* Mn$_4$BeB$_3$ (space group Pm, No. 6): r2SCAN ρ$_{calc}$ 6.22 g/cm3, energy relative to competing phases 58 meV/atom, cohesive energy 4.75 eV atom⁻¹, total density of states (TDOS) at E$_F$ 0.35 per eV per atom
* Pa$_2$Cu$_3$Al (space group P6$_3$/mmc, No. 194): r2SCAN ρ$_{calc}$ 11.06 g/cm3, energy relative to competing phases 47 meV/atom, cohesive energy 4.80 eV atom⁻¹, total density of states (TDOS) at E$_F$ 0.67 per eV per atom